Computed values

At the PBEsol on r²SCAN geometries level, Ga-for-Ru substitution in amorphous Ru37Ta37N26 (mean over sites) (remark: not checked against measurements; a learned potential made the glass; some hops end in hardly any well; only 1 site gave a value; sites were chosen for an easy hop of the host's atom) shows an E_m (hop into adjacent Ru vacancy) of 0.81 eV.
At the r2SCAN level, Sn on Ru's site in amorphous Ru72B28 (mean over sites) (remark: not checked against measurements; a learned potential made the glass; only 1 site gave a value; sites were chosen for an easy hop of the host's atom) shows an E_m (hop into adjacent Ru vacancy) of 0.53 eV.
According to r2SCAN, In on Ru's site in amorphous Ru50Ti50 (mean over sites) (remark: not checked against measurements; a learned potential made the glass; some hops end in hardly any well; sites were chosen for an easy hop of the host's atom) has an E_m (hop into adjacent Ru vacancy) of 0.34 eV.